Calculated properties

r²SCAN on HSE06 geometries run on hexagonal gallium mononitride, Ag-for-Ga substitution, charge -1, spin 1/2, about C3v symmetry, nucleus: Ga with 4 N at 1.95 to 1.96 Å, 7.3 Å from the atom with the most spin (remark: the isotropic part lacks core polarization; in a test radical the isotropic part was over 25% off the all-electron value) finished: Fermi contact term for ⁶⁹Ga = 13.2 MHz, axial hyperfine coupling constant b of ⁶⁹Ga (with A∥ = a + 2b) = 0.97 MHz
HSE06 run on beta-Ga2O3 [C2/m], Ge on Ga's site next to Mg on Ga's site, charge +1, spin 1/2, on the Ga site with 4 O at a mean 1.84 Å and the Ga site with 6 O at a mean 2.00 Å, about C1 symmetry, nucleus: Ga with 4 O at 1.82 to 1.90 Å, 1.9 Å from the atom with the most spin, the higher in isotropic coupling's size of 2 such (remark: the isotropic part lacks core polarization) finished: Fermi contact term for ⁶⁹Ga = -56.9 MHz, axial hyperfine coupling constant b of ⁶⁹Ga (with A∥ = a + 2b) = -0.79 MHz